Simulation summary

Formula & Case & Method & Remark & Reaction energy per added molecule (on going from 2.61 to 3.49 per nm², negative if favourable) [eV] \\
\hline
uncovered (110) surface of TiO₂ with the rutile structure & ordered monolayer of the amine C12H27N (R-NH2 → RNH2*, R = dodecyl) & BEEF-vdW on rev-vdW-DF2 geometries & not checked against measurements; sensitive to the slab's thickness; a small difference, which magnifies errors & -0.1 \\